DFT results

Compound  Space group  Functional  Volume per atom [Å^3/atom]
Au₄Cu  I4/mmm, #139  r²SCAN  16
WNbVCrC₃  Pm, #6  PBEsol  10
HfVSn₂O₈  Immm, #71  vdW-DF2  13
Mg2Ge2S3Te3  Cm  PBEsol  24